| Compound | Symmetry | Case | Method | Computed electronic band gap [eV] | measured |
|---|---|---|---|---|---|
| intermetallic Y3PdAg2(110) surface | P4/mmm | 7.5 Å film | DFT (r2SCAN) | 0.0 | - |
| intermetallic TiNi4Al5(110) surface | P4/mmm | 6.0 Å film | DFT-PBEsol | 0.0 | - |
| Al2B3P4As(11-20) surface | R3m | 3.5 Å film | HISS | 1.8 | - |
| Ta2MoFe | Fm-3m | (110) surface, 8.8 Å film | DFT-PBEsol | 0.0 | - |
| lanthanum oxide La2O3 | R-3c | (0001) facet, 7.7 Å film | HISS+SOC | 3.8 | bulk La2O3 (P-3m1): band gap 5.4 eV |
| BaSiF6 | R-3m | - | HSEsol+SOC | 9.9 | - |
| potassium sodium chromium oxide KNa2CrO4 | I-42m | (100) facet, 8.6 Å film | hybrid DFT (HSE06) | 2.0 | - |
| BaIn2Te4 | P4/nbm | (101) surface, 13.6 Å film | r2SCAN+D4 | 1.3 | - |
| hafnium copper silicide HfCu2Si2 | I4/mmm | (100) facet, 7.4 Å film | DFT (r2SCAN) | 0.0 | - |
| HfZr2SiC4 | P3m1 | (11-20) surface, 5.2 Å film | hybrid DFT (HSE06) | 0.7 | - |
| GeSeTe | P3m1 | - | HSE06+D3(BJ) | 0.0 | - |
| intermetallic FeCoNi(001) surface | Pnma | 7.4 Å film | DFT (r2SCAN) | 0.0 | - |
| intermetallic SrPtGa | P-6m2 | - | hybrid DFT (HSE06) | 0.0 | - |
| CaPt3P | I4mm | - | r2SCAN+SOC | 0.0 | CaPt3P (antiperovskite-based tetragonal, P4/nmm): band gap 0 eV (a metal, no gap) |
| Ca2WSeO8 | P2/c | - | hybrid DFT (HSE06) | 5.6 | - |
| intermetallic BaCu2Al(10-10) surface | P6_3/mmc | 7.4 Å film | HSEsol | 0.0 | - |